formula & symmetry & functional & result \\
\hline
Ca$_{3}$Cu$_{2}$O$_{5}$ & Immm & r2SCAN+U & highest Γ-point phonon frequency without LO–TO splitting 641 1/cm; strength of the most intense infrared absorption line normalised to the summed strength of all lines 22 %; IR intensity of the strongest mode 1351 km/mol per formula unit; summed intensity of all IR-active modes per unit volume 51.25 km/mol per Å³ \\
BaCo(SO$_{4}$)$_{2}$ & C2/m & PBEsol+U & highest Γ-point phonon frequency without LO–TO splitting 1188 1/cm; frequency ω of the phonon with the highest infrared intensity 1025 1/cm; strength of the most intense infrared absorption line normalised to the summed strength of all lines 27 %; IR intensity of the strongest mode 2131 km/mol per formula unit; summed intensity of all IR-active modes per unit volume 46.72 km/mol per Å³ \\
MnPo & P6$_{3}$/mmc & DFT-r2SCAN & highest Γ-point phonon frequency without LO–TO splitting 169 1/cm; strength of the most intense infrared absorption line normalised to the summed strength of all lines 73 %; IR intensity of the strongest mode 445 km/mol per formula unit; summed intensity of all IR-active modes per unit volume 11.31 km/mol per Å³; frequency ω of the phonon with the highest infrared intensity 117 1/cm \\
LiY$_{2}$Mg$_{2}$AlB$_{12}$ & Pmm2 & DFT-r2SCAN & highest Γ-point phonon frequency without LO–TO splitting 867 1/cm \\
marcasite-type iron diselenide & - & DFT-r2SCAN & highest Γ-point phonon frequency without LO–TO splitting 317 1/cm; strength of the most intense infrared absorption line normalised to the summed strength of all lines 34 %; IR intensity of the strongest mode 412 km/mol per formula unit; summed intensity of all IR-active modes per unit volume 24.80 km/mol per Å³; frequency ω of the phonon with the highest infrared intensity 314 1/cm \\
YHf$_{2}$Cu$_{2}$ & I4/mmm & DFT-r2SCAN & highest Γ-point phonon frequency without LO–TO splitting 162 1/cm; minimum optical vibrational frequency 74 1/cm; frequency ω for in-phase motion of yttrium and its periodic copies 103 1/cm \\
Ba$_{3}$Ti$_{3}$O$_{6}$(BO$_{3}$)$_{2}$ & P$\bar{6}$2m & DFT-r2SCAN & highest Γ-point phonon frequency without LO–TO splitting 1326 1/cm \\
K$_{2}$ThS$_{3}$ & C2/m & r2SCAN+rVV10 & highest Γ-point phonon frequency without LO–TO splitting 302 1/cm; position of the strongest Raman peak 278 1/cm; absolute Raman efficiency of the dominant line at wavenumbers greater than 50 cm⁻¹ 75.6 10⁻⁹ per cm and steradian; fraction of the total integrated Raman intensity in the strongest peak 24 %; total Raman efficiency S$_{tot}$ for shifts above 50 cm⁻¹ without LO lines 316.1 10⁻⁹ per cm and steradian \\
MgTiN$_{2}$ & R$\bar{3}$m & DFT-r2SCAN & highest Γ-point phonon frequency without LO–TO splitting 698 1/cm \\
tetragonal thallium perrhenate & - & r2SCAN+rVV10 & highest Γ-point phonon frequency without LO–TO splitting 985 1/cm; position of the strongest Raman peak between 120 and 400 cm⁻¹ 339 1/cm; absolute Raman efficiency of the dominant line in the 120–400 cm⁻¹ window 290.1 10⁻⁹ per cm and steradian; Raman area ratio A$_{peak}$/A$_{total}$ (strongest peak within 120–400 cm⁻¹ over full spectrum) 15 %; total Raman efficiency S$_{tot}$ in the 120–400 cm⁻¹ window without LO lines 580.8 10⁻⁹ per cm and steradian \\
AlTaO$_{4}$ (aluminum tantalate) & Pbcn & DFT-r2SCAN & highest Γ-point phonon frequency without LO–TO splitting 870 1/cm; absolute Raman efficiency of the dominant line in the 120–400 cm⁻¹ window 11.7 10⁻⁹ per cm and steradian; Raman area ratio A$_{peak}$/A$_{total}$ (strongest peak within 120–400 cm⁻¹ over full spectrum) 2 %; total Raman efficiency S$_{tot}$ in the 120–400 cm⁻¹ window without LO lines 67.6 10⁻⁹ per cm and steradian \\
Dy$_{3}$PaNi$_{4}$B$_{16}$ & I$\bar{4}$m2 & DFT-r2SCAN & highest Γ-point phonon frequency without LO–TO splitting 1130 1/cm; minimum optical vibrational frequency 110 1/cm; root-mean-square vibrational frequency 552 1/cm \\
Cu4GeO4 & P42/nmc & r2SCAN+U & highest Γ-point phonon frequency without LO–TO splitting 789 1/cm; strength of the most intense infrared absorption line normalised to the summed strength of all lines 32 %; IR intensity of the strongest mode 755 km/mol per formula unit; summed intensity of all IR-active modes per unit volume 16.27 km/mol per Å³ \\